Computed values

Crystal  Symmetry  System  Method  Remark  Result
Fe3MnSe4  P-42m  -  PBEsol  -  net moment 0.03 μB/atom
Ru3CoMn2Ca3As6  F222  -  MACE-MPA-0 (machine-learned potential)  -  lowest optical phonon at the zone centre (negative if imaginary) 54.20 cm⁻¹
Au5Cu  C2/m  -  r2SCAN  -  volume 16.7 Å³/atom
Sn2NbS3Se3  R3  -  r2SCAN+rVV10  -  density 4.998 g/cm³; mean distance to the nearest neighbour 2.534 Å; lattice constant a 6.510 Å; lattice constant c 18.02 Å; mean distance from the Nb site to its 6 nearest neighbours 2.555 Å
PtCr2B2  Immm  -  HSE06  not the ground state; doubtful  density of states within about 0.2 eV of the Fermi level 0.360 states/eV per atom
Al2Cd2S2Se3  P-3m1  -  r2SCAN+D3(BJ)  -  volume 23.1 Å³/atom
Pt5SSe4Te5  P3m1  +1% biaxial strain in the (0001) plane  HSE12  -  density of states within about 0.4 eV of the Fermi level 0.278 states/eV per atom
WMoZrO8  Cm  under uniaxial strain of -0.75% in the [010] direction  SevenNet-0 (machine-learned potential)  -  volume 18.1 Å³/atom
CuTl5O2Te  P4/mmm  -  PBEsol  -  energy of formation -0.31 eV/atom
Al2Ir3Ta  P4/mmm  pressure: 5 GPa  PBEsol  -  density of states within about 0.2 eV of the Fermi level 0.259 states/eV per atom
Zn4Hg4SeSTe6  P1  +2.4% (001) biaxial strain  r2SCAN  -  longest distance from Se to its first shell of neighbours 2.744 Å; strain normal to the (001) plane -2.139 %
Li4Y3Ge4  Immm  -  PBEsol  -  volume 18.2 Å³/atom
Mo2W3Ta3  Cmm2  -  HSEsol  -  density of states within about 0.2 eV of the Fermi level 0.522 states/eV per atom
C12H12CrO6  R3  at 0.5 GPa  EV93  doubtful: the result may have an error that comes from the set-up or the analysis  mean electron mass 5.95 m_e
RbKZnS  F-43m  -  HSE06  -  volume 31.2 Å³/atom
NaRhAs  P213  -  HSE06  doubtful: it includes the strain energy of another functional's geometry  energy of formation -0.41 eV/atom
Zn3Be2S5  R3m  under uniaxial strain of -1.2% in the [0001] direction  HSE06  -  lattice constant a 3.687 Å; lattice constant c 44.77 Å; density 3.539 g/cm³; mean distance to the nearest neighbour 2.201 Å; shortest distance from Be to its first shell of neighbours 2.070 Å; longest distance from Be to its first shell of neighbours 2.217 Å
Be2Hg2MgTe5  R3m  pressure: 3 GPa  HSE06  -  calculated band gap 1.50 eV
FeMnGe  Pmmn  pressure: 8 GPa  LDA  -  net moment 1.52 μB/atom
SnGePb4  P-3m1  at 2 GPa  PET-OMAD-S (machine-learned potential)  -  volume 34.9 Å³/atom
LiAu8  I4/mmm  -  HSE06  -  volume 17.1 Å³/atom
Nb2Ta2SiC2  R3m  +1.2% (0001) biaxial strain  r2SCAN  -  lattice constant a 3.153 Å; lattice constant c 34.56 Å; density 10.04 g/cm³; mean distance to the nearest neighbour 2.268 Å; shortest distance from C to its first shell of neighbours 2.176 Å; longest distance from C to its first shell of neighbours 2.208 Å
Ni3Au3Sn2  Pm  +1.6% biaxial strain in the (001) plane  PET-OMat-S (machine-learned potential)  -  volume 16.4 Å³/atom
NbW  Cmm2  -  PBEsol  -  volume 16.5 Å³/atom